DFT results

formula & space group & case & method & average distance between the defect H atom and 2 neighboring W atoms [angstrom] \\
\hline
tungstenite (WS2) & P63/mmc, no. 194 & (H_i–Ta_W) defect complex, 2H, exp. lattice, Q = 0, C2v point symmetry & PBEsol & 1.837 \\